First-principles data

gas-phase reaction Co(Me-amd)3 → Co(Me-amd)2 + Me-amd, Me-amd: N,N'-dimethylacetamidinato by a collision-limit estimate on ωB97M(2)//PBE0-D3(BJ) (remark: not checked against measurements; the functionals disagree widely; far from the other functionals; a ground state's spin is unsure) => log10 k_∞ (s⁻¹), upper bound, 300 °C -1.9
gas-phase reaction Cu(C5Me5) → Cu + C5Me5 by a collision-limit estimate on r²SCAN-D4//PBE0-D3(BJ) (remark: not checked against measurements) => log10 k_∞ (s⁻¹), upper bound, 200 °C -1.9, log10 k_∞ (s⁻¹), upper bound, 300 °C 1.3, log10 k_∞ (s⁻¹), upper bound, 400 °C 3.6
gas-phase reaction SnH3Ph → SnH3 + Ph by a collision-limit estimate on ωB97M(2)//PBE0-D3(BJ) (remark: not checked against measurements) => log10 k_∞ (s⁻¹), upper bound, 200 °C -18.3, log10 k_∞ (s⁻¹), upper bound, 300 °C -12.0, log10 k_∞ (s⁻¹), upper bound, 400 °C -7.5
gas-phase reaction [Sr(Me-amd)2]2 → 2 Sr(Me-amd)2, Me-amd: N,N'-dimethylacetamidinato by a collision-limit estimate on ωB97M-V//PBE0-D3(BJ) (remark: not checked against measurements) => log10 k_∞ (s⁻¹), upper bound, 200 °C -2.6, log10 k_∞ (s⁻¹), upper bound, 300 °C 1.1, log10 k_∞ (s⁻¹), upper bound, 400 °C 3.8
gas-phase reaction Fe(CO)4(CNMe) → Fe(CO)3(CNMe) + CO, CNMe: methyl isocyanide by a collision-limit estimate on PBE0-D3(BJ) (remark: not checked against measurements; a ground state's spin is unsure) => log10 k_∞ (s⁻¹), upper bound, 200 °C 2.3, log10 k_∞ (s⁻¹), upper bound, 300 °C 5.4, log10 k_∞ (s⁻¹), upper bound, 400 °C 7.5
gas-phase reaction CuCp(PF3) → CuCp + PF3 by a collision-limit estimate on CCSD(T)//PBE0-D3(BJ) (remark: not checked against measurements) => log10 k_∞ (s⁻¹), upper bound, 200 °C -3.0, log10 k_∞ (s⁻¹), upper bound, 300 °C 0.8, log10 k_∞ (s⁻¹), upper bound, 400 °C 3.4
the gas-phase reaction [InMe2(OAc)]2 → 2 InMe2(OAc) by a collision-limit estimate on PBE0-D3(BJ) (remark: not checked against measurements; at the collision or kT/h limit) => log10 k_∞ (s⁻¹), upper bound, 400 °C 13.1
gas-phase reaction LaCp2(OSiMe3) → LaCp2 + OSiMe3 by a collision-limit estimate on PBE0-D3(BJ) (remark: not checked against measurements) => log10 k_∞ (s⁻¹), upper bound, 200 °C -38.6, log10 k_∞ (s⁻¹), upper bound, 300 °C -28.5, log10 k_∞ (s⁻¹), upper bound, 400 °C -21.3
gas-phase reaction W(CO)5(NH3) → W(CO)5 + NH3 by a collision-limit estimate on ωB97M-V//PBE0-D3(BJ) (remark: not checked against measurements) => log10 k_∞ (s⁻¹), upper bound, 200 °C 2.2, log10 k_∞ (s⁻¹), upper bound, 300 °C 4.8, log10 k_∞ (s⁻¹), upper bound, 400 °C 6.6
gas-phase reaction BH3(py) → BH3 + pyridine, py: pyridine by a collision-limit estimate on ωB97M-V//PBE0-D3(BJ) (remark: not checked against measurements) => log10 k_∞ (s⁻¹), upper bound, 200 °C 2.6
gas-phase reaction Mg(allyl)2 → Mg(allyl) + allyl by a collision-limit estimate on CCSD(T)//PBE0-D3(BJ) (remark: not checked against measurements; the program warned about an electronic state) => log10 k_∞ (s⁻¹), upper bound, 300 °C -0.6
gas-phase reaction [Li(OMe)]2 → 2 Li(OMe) by a collision-limit estimate on ωB97M-V//PBE0-D3(BJ) (remark: not checked against measurements) => log10 k_∞ (s⁻¹), upper bound, 400 °C -1.3
gas-phase reaction Cu(iPrCp) → Cu + iPrCp by a collision-limit estimate on CCSD(T)//PBE0-D3(BJ) (remark: not checked against measurements; the program warned about an electronic state) => log10 k_∞ (s⁻¹), upper bound, 200 °C -10.8, log10 k_∞ (s⁻¹), upper bound, 300 °C -6.0, log10 k_∞ (s⁻¹), upper bound, 400 °C -2.6
gas-phase reaction LaCp2(SH) → LaCp2 + SH by a collision-limit estimate on ωB97M(2)//PBE0-D3(BJ) (remark: not checked against measurements) => log10 k_∞ (s⁻¹), upper bound, 200 °C -26.0, log10 k_∞ (s⁻¹), upper bound, 300 °C -18.3, log10 k_∞ (s⁻¹), upper bound, 400 °C -13.0
gas-phase reaction ZnCpMe → ZnMe + Cp by a collision-limit estimate on CCSD(T)//PBE0-D3(BJ) (remark: not checked against measurements) => log10 k_∞ (s⁻¹), upper bound, 200 °C -17.7, log10 k_∞ (s⁻¹), upper bound, 300 °C -11.3, log10 k_∞ (s⁻¹), upper bound, 400 °C -6.7
gas-phase reaction WCl5(NCMe) → WCl5 + MeCN, NCMe: acetonitrile by a collision-limit estimate on r²SCAN-D4//PBE0-D3(BJ) (remark: not checked against measurements; spin-orbit coupling is treated only roughly) => log10 k_∞ (s⁻¹), upper bound, 200 °C 8.8, log10 k_∞ (s⁻¹), upper bound, 300 °C 10.3, log10 k_∞ (s⁻¹), upper bound, 400 °C 11.3
gas-phase reaction TiF(OMe)3 → Ti(OMe)3 + F by a collision-limit estimate on ωB97M-V//PBE0-D3(BJ) (remark: not checked against measurements) => log10 k_∞ (s⁻¹), upper bound, 200 °C -42.9, log10 k_∞ (s⁻¹), upper bound, 300 °C -32.3, log10 k_∞ (s⁻¹), upper bound, 400 °C -24.8
gas-phase reaction W(CO)5(PH3) → W(CO)5 + PH3 by a collision-limit estimate on PBE0-D3(BJ) (remark: not checked against measurements) => log10 k_∞ (s⁻¹), upper bound, 200 °C -1.1, log10 k_∞ (s⁻¹), upper bound, 300 °C 2.2, log10 k_∞ (s⁻¹), upper bound, 400 °C 4.5
gas-phase reaction Ga(SiH3)3 → Ga(SiH3)2 + SiH3 by a collision-limit estimate on ωB97M-V//PBE0-D3(BJ) (remark: not checked against measurements) => log10 k_∞ (s⁻¹), upper bound, 200 °C -12.0, log10 k_∞ (s⁻¹), upper bound, 300 °C -6.6, log10 k_∞ (s⁻¹), upper bound, 400 °C -2.9
gas-phase reaction Ti(NMe2)(OMe)3 → Ti(OMe)3 + NMe2 by a collision-limit estimate on PBE0-D3(BJ) (remark: not checked against measurements) => log10 k_∞ (s⁻¹), upper bound, 200 °C -10.7, log10 k_∞ (s⁻¹), upper bound, 300 °C -5.4, log10 k_∞ (s⁻¹), upper bound, 400 °C -1.6
the gas-phase reaction AlMeCl2(NCMe) → AlMeCl2 + MeCN, NCMe: acetonitrile by a collision-limit estimate on ωB97M(2)//PBE0-D3(BJ) (remark: not checked against measurements) => log10 k_∞ (s⁻¹), upper bound, 200 °C 6.8, log10 k_∞ (s⁻¹), upper bound, 300 °C 8.7, log10 k_∞ (s⁻¹), upper bound, 400 °C 10.0